PBEsol ΔSCF on r²SCAN+rVV10 geometries gives a Cl atom (bonded to Ta of the surface; one of 4 alike) of reacted SiCl4 (split into Si (on N) and 4 × Cl (on Ta)) on distorted, bare (100) slab of cubic TaN (at a coverage of 0.65/nm²) (remark: not checked against measurements; the thin slab distorts; the surface is metastable, as it has a lower form; the slab is probably too thin, so it may be 0.4 eV off; other products may be lower) a Cl 2p3/2 BE shift (after adding the work function of the surface without adsorbates, reference: Cl attached to Si in SiCl4 vapor) of -4.35 eV.